Task: estimate the SevenNet-l3i5 (machine-learned potential) result for a neutral vacant Al site (next to 3 Al, 12 Co and 1 Ti) in Al2 Co8 Ti1 W1 (space group P3m1, #156) (36-atom supercell, elemental reference states).
Answer: energy of formation 2.13 eV

Q: What does DFT-HSE06 give for a neutral vacant Sc site in Co1 Ga4 Ru1 Sc3 (space group P3, #143) (27-atom supercell, elemental reference states) (remark: doubtful: it includes the strain energy of another functional's geometry)?
A: The energy of formation is 3.59 eV.

Q: What does DFT-HSE06 give for a neutral vacant Te site (site 4 of 5) in Ge2 S3 Sb4 Te5 (space group Cm, #8) (42-atom supercell, elemental reference states) (remark: doubtful: it includes the strain energy of another functional's geometry)?
A: The energy of formation is 1.19 eV.

Task: estimate the SevenNet-0 (machine-learned potential) result for a neutral Ga-on-Pd antisite in CaRuPd2Ga4 (space group R-3m) (32-atom cell, from the pure elements).
Answer: energy of formation 0.98 eV

Task: estimate the r2SCAN+D3(BJ) result for neutral Se on the Sn site (site 2 of 2) in S3 Se3 Sn2 Ta1 (space group P3m1, #156) (36-atom supercell, elemental reference states).
Answer: energy of formation 2.14 eV

Task: estimate the DFT-PBEsol result for neutral Pb on the Se site (site 2 of 4) in Pb4 Se4 Sn1 Te1 (space group Cm, #8) (30-atom supercell, elemental reference states).
Answer: energy of formation 2.72 eV

Q: What does DFT-HSE06 give for a neutral vacant Ti site (16-fold site) in Ti4 V9 (space group R-3m, #166) (52-site supercell, μ_Ti at the Ti-rich limit) (remark: doubtful: it includes the strain energy of another functional's geometry)?
A: The energy of formation is 3.37 eV.

Task: estimate the r2SCAN+D3(BJ)-ATM result for a neutral vacant S site (site 2 of 3) in ordered HfS1.5Se0.5 (space group P21/m, #11) (24-atom supercell, elemental reference states).
Answer: energy of formation 4.61 eV

Q: What does DFT-r2SCAN give for a neutral N vacancy (site 2 of 2) in Ga4N3P (space group I-42m) (32-atom cell, from the pure elements)?
A: The energy of formation is 2.46 eV.

Task: estimate the DFT-r2SCAN result for a neutral Cu vacancy (site 3 of 4) in AuCu3Sn4 (space group P-3m1) (48-atom cell, from the pure elements).
Answer: energy of formation 0.35 eV

Q: What does WC give for neutral Au on the Ge site in Au3 Ge1 Sr1 (space group C2/m, #12) (30-atom supercell, elemental reference states) (remark: doubtful: it includes the strain energy of another functional's geometry)?
A: The energy of formation is 0.58 eV.

Q: What does SevenNet-0 (machine-learned potential) give for a neutral O interstitial in F11 Na1 Ti1 Zr2 (space group C2/m, #12) (30-atom supercell, elemental reference states)?
A: The energy of formation is -4.44 eV.

Task: estimate the r2SCAN+SOC result for a neutral Hg-on-Se antisite (site 2 of 3) in Hg2Zn3Se5 (space group Cm) (30-atom cell, from the pure elements) (remark: doubtful: it includes the strain energy of another functional's geometry).
Answer: energy of formation 2.42 eV

Task: estimate the optPBE-vdW result for a neutral vacant Cu site (12-fold site) in Cu7 Zn2 (space group P-62m, #189) (27-site supercell, μ_Zn at the Zn-rich limit) (remark: doubtful: it includes the strain energy of another functional's geometry).
Answer: energy of formation 0.40 eV

Q: What does DFT (LDA) give for a neutral H interstitial in Mn1 O6 Sr1 Te1 (space group P312, #149) (27-atom supercell, elemental reference states) (remark: doubtful: it includes the strain energy of another functional's geometry)?
A: The energy of formation is -0.30 eV.

Q: What does DFT (LDA) give for a neutral vacant In site (site 2 of 4) in As1 Ga3 In4 P6 (space group Imm2, #44) (28-atom supercell, elemental reference states) (remark: doubtful: it includes the strain energy of another functional's geometry)?
A: The energy of formation is 4.33 eV.

Task: estimate the MACE-MPA-0 (machine-learned potential) result for neutral Ti on the Al site (site 1 of 7) in Al11 Ti5 (space group P4mm, #99) (32-site supercell, μ_Ti at the Ti-rich limit).
Answer: energy of formation -0.41 eV

Q: What does rVV10 give for a neutral vacant W site (next to 2 Se and 4 Te) in Mo1 Se1 Te3 W1 (space group Pmm2, #25) (24-atom supercell, elemental reference states)?
A: The energy of formation is 2.60 eV.

Task: estimate the DFT-HSE06 result for a neutral vacant Au site (site 2 of 3) in Ag1 Au4 Sn3 Sr2 (space group P-4m2, #115) (30-atom supercell, elemental reference states) (remark: doubtful: it includes the strain energy of another functional's geometry).
Answer: energy of formation 0.84 eV

Task: estimate the r2SCAN+SOC result for neutral Y on the La site in Al2 La1 Y1 (space group Fm-3m, #225) (32-atom supercell, elemental reference states).
Answer: energy of formation -0.02 eV

Q: What does SevenNet-0 (machine-learned potential) give for a neutral Zn-on-Au antisite (next to 2 Ag, 3 Au and 7 Zn) in Au5Ag2Zn5 (space group C2/m) (36-atom cell, from the pure elements)?
A: The energy of formation is 0.27 eV.

Task: estimate the MS-B86bl result for a neutral vacant Br site in Br1 I1 O2 Y2 (space group P4mm, #99) (48-atom supercell, elemental reference states) (remark: doubtful: it includes the strain energy of another functional's geometry).
Answer: energy of formation 3.64 eV

Task: estimate the DFT-PBEsol result for a neutral vacant As site (site 4 of 6) in Al3 As6 In4 P1 (space group R3m, #160) (42-atom supercell, elemental reference states) (remark: doubtful: it relaxed to a cell whose proportions differ from the given one's by over 8%).
Answer: energy of formation 1.98 eV

Q: What does r2SCAN+D3(BJ) give for a neutral vacant Bi site in Bi2 O6 W1 (space group P42/mnm, #136) (36-atom supercell, elemental reference states)?
A: The energy of formation is 4.74 eV.

Task: estimate the DFT-r2SCAN result for a neutral vacant S site (next to 3 La and 3 Y) in La3 S8 Y5 (space group R-3m, #166) (32-atom supercell, elemental reference states).
Answer: energy of formation 4.87 eV

Task: estimate the DFT-HSE06 result for a neutral P vacancy in La2Ni2SbP (space group P-6m2) (24-atom cell, from the pure elements) (remark: doubtful: it includes the strain energy of another functional's geometry).
Answer: energy of formation 4.29 eV

Task: estimate the DFT-PBEsol result for a neutral vacant P site (site 1 of 2) in B4 P3 Sb1 (space group Amm2, #38) (64-atom supercell, elemental reference states).
Answer: energy of formation 2.04 eV

Q: What does DFT-PBEsol give for a neutral vacant Cd site (site 4 of 5) in Cd5 S4 Se2 Zn1 (space group Cm, #8) (24-atom supercell, elemental reference states) (remark: doubtful)?
A: The energy of formation is 3.71 eV.

Q: What does SevenNet-0 (machine-learned potential) give for a neutral Bi interstitial in Bi1 O6 Ru2 (space group P-31m, #162) (27-atom supercell, elemental reference states)?
A: The energy of formation is 0.33 eV.

Task: estimate the DFT-HSE06 result for neutral In on the Ga site (next to 3 As and 1 P) in As3 Ga2 In3 P2 (space group Cm, #8) (30-atom supercell, elemental reference states).
Answer: energy of formation 0.27 eV

Task: estimate the PET-MAD-S 1.6 (machine-learned potential) result for a neutral Ir vacancy in SrIr2Zn (space group R-3m) (32-atom cell, from the pure elements).
Answer: energy of formation 0.82 eV

Task: estimate the PET-OMAD-S (machine-learned potential) result for a neutral Y vacancy (next to 4 Cu and 8 Si) in YCuSi (space group Pmmm) (24-atom cell, from the pure elements).
Answer: energy of formation 4.63 eV